Simulation summary

## rubidium potassium calcium chloride (Rb₃KCaCl₆) (R-3c, No. 167)
r2SCAN+rVV10 results
mean net atomic charge of Rb from Bader analysis: 0.86 e
mean net atomic charge of K from Bader analysis: 0.85 e
mean net atomic charge of Ca from Bader analysis: 1.57 e
mean net atomic charge of Cl from Bader analysis: -0.84 e

## scandium indium telluride (ScInTe₃) (Cmc2₁, No. 36)
GW (G0W0 from r2SCAN) results
computed E_g^dir: 1.57 eV
spectral weight of the quasiparticle peak at the VBM: 0.76
spectral weight of the quasiparticle peak at the CBM: 0.74
computed band gap in the presence of spin-orbit coupling: 1.22 eV
computed minimum direct band gap with spin-orbit coupling: 1.32 eV

## NiIr3Ga4 (I4/mmm)
r2SCAN results
N(E_F) with SOC: 0.29 per eV per atom

## Ni3SnSe2S2 (C2)
r2SCAN results
EFG tensor eigenvalue V_zz for Sn: 2.93 ×10²¹ V/m²
EFG asymmetry parameter η at the Sn site: 0.13
EFG tensor eigenvalue V_zz for Se: 21.5 ×10²¹ V/m²
EFG asymmetry parameter η at the Se site: 0.20
EFG tensor eigenvalue V_zz for S: 9.09 ×10²¹ V/m²
EFG asymmetry parameter η at the S site: 0.23

## Cs₂TiBr₄Cl₂ (C2/m, No. 12)
r2SCAN+rVV10 results
hole mass along the b-axis: 0.98 m_0
c-axis hole mass m_h,c: 4.4 m_0

## barium bismuth phosphide (Ba₅BiP₂) (I4/mcm, No. 140)
r2SCAN+rVV10 results
mean net atomic charge of Ba from Bader analysis: 1.17 e
mean net atomic charge of Bi from Bader analysis: -1.91 e
mean net atomic charge of P from Bader analysis: -1.88 e

## ZrIrAl intermetallic (Pnma, No. 62)
r2SCAN results
EFG tensor eigenvalue V_zz for Zr: 4.94 ×10²¹ V/m²
EFG asymmetry parameter η at the Zr site: 0.11
Zr quadrupolar coupling constant C_Q (absolute value): 21.0 MHz
highest nuclear quadrupole resonance frequency of zirconium: 6.29 MHz
EFG tensor eigenvalue V_zz for Al: -1.40 ×10²¹ V/m²
EFG asymmetry parameter η at the Al site: 0.59

## MgHf6Zr (Amm2)
r2SCAN results
average volume per atom: 22.3 Å³ per atom

## molybdenum manganese rhodium silicide (MoMnRhSi) (F-43m, No. 216)
r2SCAN results
silicon 3p occupation number per atom: 2.8
normalized first moment of the occupied Si 3p projected density of states about E_F: -4.39 eV

## SmP3O9 (C2221)
r2SCAN results
m_e*: 0.55 m_0

## Rh₂SnBi intermetallic (P2₁/c, No. 14)
r2SCAN results
bismuth 6s occupation number per atom: 1.7
normalized first moment of the occupied Bi 6s projected density of states about E_F: -11.51 eV
bismuth 6p occupation number per atom: 3.0
normalized first moment of the occupied Bi 6p projected density of states about E_F: -3.73 eV

## Sr₃Zn₂Al₂ intermetallic (Pbcm, No. 57)
r2SCAN results
4d-projected local density of states at the Fermi level per eV per strontium atom: 0.38
3d-projected local density of states at the Fermi level per eV per zinc atom: 0.006
3p-projected local density of states at the Fermi level per eV per aluminum atom: 0.45